Calculated properties

- AgPtAuO2 (C2/m): r²SCAN volume 14 Å³ per atom